Calculated properties

1. Mn2PtNi9 in P-3m1, (0001)-oriented surface, 18.4 Å film: DFT (PBEsol) magnetic moment 1.05 μB/atom